According to WC, neutral Ga on the Pt site in SrPtGa₆ (space group P4/mmm) (32-atom host supercell) (remark: doubtful) has an electronic density of states near the Fermi level (within about 0.4 eV) of 0.263 states/eV per atom.
According to optPBE-vdW, Ag7Cu (space group Cmmm) has an electronic density of states near the Fermi level (within about 0.2 eV) of 0.245 states/eV per atom.
According to vdW-DF2, the (110) surface of Ga2GeTe (space group I-42d) (16.8 Å film) has an electron affinity χ of 4.44 eV.
According to PBEsol+U, the (10-10) facet of CmCl₃ (space group P6₃/m) (film thickness 12.7 Å) has a maximum site-projected spin moment of 6.761 μB.
At the r2SCAN+rVV10 level, a neutral Zr vacancy (7-fold site) in Zr2NiS4 (space group Cm) (35-atom cell, from the pure elements) shows an energy of formation of 6.09 eV.
At the GW (G0W0@r2SCAN) level, Sb on the Se site (next to 5 Ba and 1 Ca) in Ba₃CaSe₄ (space group Cmmm) (site fraction 1/16) shows a calculated energy separation between the highest filled and lowest empty states of 1.036 eV.
At the r2SCAN+rVV10 level, SbAs₃Se₆ (space group Pmc2₁) (remark: doubtful: it includes the strain energy of another functional's geometry) shows a heat of formation of -0.14 eV atom⁻¹.
At the DFT (LDA) level, a neutral Zn vacancy in Hg₃ZnSe₂Te₂ (space group Pm) (32-atom host supercell, chemical potentials taken from the elemental phases) shows an energy of formation of 1.59 eV.